Within transition-state theory on rev-vdW-DF2//r2SCAN+rVV10, bis(tert-butylimido)bis(dimethylamido)molybdenum adsorbed on a full inhibitor layer of aniline (bound by aniline + OH* → C6H6N* + H2O; 4.5 per nm²), less one molecule per cell, on amorphous Al2O3 with 7.2 OH per nm² (1.11 nm² cell) (remark: not checked against measurements; crowded by its periodic images; one patch of a glass that a learned potential made; the slab has a lower form; with estimated vibrations) is found to have a log10 of the rate constant of molecular desorption in s⁻¹ (150 °C) of 12.2.